First-principles data

Calculations on Mg4VO5 (I4/mmm) with r²SCAN+U yield a largest atomic moment of 2.17 μB, a magnetisation of 0.00 T and a lead of parallel spins over the best other order of -208 meV per magnetic atom.
With HSE06 hybrid DFT, we obtain for AgMgBeAlTe4 (Pc) a calculated least direct gap of 2.88 eV, a calculated band gap with spin-orbit coupling of 2.63 eV, a density of 4.83 g/cm³ and an energy above competing phases of 20 meV/atom.